Simulation summary

* monoclinic MnRe2O8 [C2/m]: r²SCAN+U+rVV10 average net Bader charge per Mn atom 1.69 e, average net Bader charge per Re atom 2.96 e, average net Bader charge per O atom -0.95 e
* ABW-type CsAlSiO4: r²SCAN shifted to the HSE06 gap refractive index for 589 nm light polarised parallel to the a-axis 1.59, refractive index n_b at 589 nm 1.59, refractive index along the c axis at 589 nm 1.58; vs observed: CsAlSiO4 (phase not stated): refractive index 1.574 (at 589 nm)
* Ti3Mn2Al [P4/mmm]: r2SCAN modulus of rigidity (G) 78.7 GPa, Young modulus 203 GPa, negative ratio of transverse to axial strain 0.29, mass per unit volume 5.51 g/cc, incompressibility K 159 GPa, Ranganathan–Ostoja-Starzewski anisotropy index 0.25
* tetragonal LaZrZn2 [P4/mmm]: r2SCAN interband contribution to ε_2 at 0.5 eV 40, interband contribution to ε_2 at 0.75 eV 34, interband contribution to ε_2 at 1 eV 34, interband contribution to ε_2 at 1.25 eV 32, interband contribution to ε_2 at 1.5 eV 29, interband contribution to ε_2 at 2 eV 18
* monoclinic C12H12N6O8 [P21/c]: r²SCAN + spin-orbit coupling spin-splitting energy ΔE (VB) 0.00 meV, coefficient α of the SOC-induced valence-band spin splitting 0.00 eV Å, spin splitting of the conduction band 0.00 meV, spin-splitting parameter α of the conduction band 0.00 eV Å
* tetragonal Ba2CoRhO6 [I4/mmm]: r²SCAN+U Co magnetic moment 2.85 μ_B, Rh magnetic moment 1.02 μ_B
* monoclinic Ag3VCl7 [Cm]: r²SCAN+U+rVV10 theoretical lowest direct bandgap 0.43 eV
* monoclinic Ba3Au4Si4 [C2/m]: r2SCAN ΔH_f -0.6 eV atom⁻¹
* monoclinic C8H8Br2CoN2S2 [C2/c]: HSE06 theoretical band gap 3.0 eV
* monoclinic NaCr3S5 [C2/m]: HSE06 theoretical lowest direct bandgap 2.32 eV
* orthorhombic VOF [Pmn21]: r²SCAN+U mass per unit volume 4.33 g/cc; vs observed: VOF (rutile, P42/mnm): density 4.46 g/cm³ (directly observed density)
* monoclinic Tl3Bi2CrTe6 [C2/m]: r²SCAN+rVV10 size of the spin moment per chromium atom with spin-orbit interaction included 3.25 μ_B, total m_s (with SOC) 2.99 μB per formula unit
* Pb3Si2B6O16 [P-1]: r²SCAN shifted to the HSE06 gap principal refractive index at 589 nm (14° from b) 1.88, RI at 589 nm (46° from the c axis) 1.90, refractive index for 589 nm light polarised at an angle of 29° to the a-axis 1.91
* tetragonal CaSn2Ge [P4/mmm]: r2SCAN ΔH_f -0.3 eV atom⁻¹
* hexagonal DyCuPb [P63mc]: r2SCAN total DOS at the Fermi energy calculated with SOC 0.12 per eV per atom
* Ta4GaGe [P4/mcc]: r2SCAN tantalum 5d occupation number per atom 4.0, band center ε_5d − E_F of occupied Ta states -2.42 eV, gallium 4s occupation number per atom 1.0, band center ε_4s − E_F of occupied Ga states -7.91 eV, gallium 4p occupation number per atom 2.5, band center ε_4p − E_F of occupied Ga states -3.74 eV
* KSrHgSb [F-43m]: r²SCAN shifted to the HSE06 gap + spin-orbit coupling direct-transition absorption coefficient α(589 nm) 79 per μm, limiting efficiency of a 0.5-micrometre-thick solar cell based on the direct absorption spectrum 30.1 %
* tetragonal FeOF [P41212]: r²SCAN+U E(VB) − E(VB−1) in the spin channel of the valence-band maximum 0.16 eV
* orthorhombic NiCo2O6 [Cmce]: r²SCAN+U+rVV10 first-neighbor distance r(Co–O) 1.86 Å, first-neighbor distance r(Ni–O) 1.86 Å
* monoclinic Cs2RbPuBr6 [P21/c]: r²SCAN+U average net Bader charge per Cs atom 0.87 e, average net Bader charge per Rb atom 0.85 e, average net Bader charge per Pu atom 1.96 e, average net Bader charge per Br atom -0.76 e
* monoclinic K2Cu(C2O4)2·4H2O [P21/c]: r²SCAN+U+rVV10 electric field gradient V_zz at K -1.38 ×10²¹ V/m², EFG asymmetry (K) 0.48, magnitude of the K quadrupole coupling constant 2.01 MHz, highest zero-field quadrupole resonance frequency of the K nuclei 1.04 MHz, electric field gradient V_zz at Cu -9.98 ×10²¹ V/m², EFG asymmetry (Cu) 0.37
* monoclinic CaCu3Ga2Ru2O12 [C2/m]: r2SCAN theoretical band gap 0.1 eV
* tetragonal TiFe4Al8 [I4/mmm]: r2SCAN lightness (L*) 74, a* coordinate in CIELAB color space 0.00, CIELAB b* 2, metric chroma C*_ab 2
* tetragonal Rb4FeSbCl12 [P4/mmm]: r²SCAN+U+rVV10 shifted to the HSE06 gap theoretical onset energy in excess of the band gap E_g 0.33 eV, direct-transition absorption onset at α = 10 × 10⁴ cm⁻¹ 3.96 eV, direct-transition absorption coefficient α(589 nm) 0.70 per μm, limiting efficiency of a 0.5-micrometre-thick solar cell based on the direct absorption spectrum 15.7 %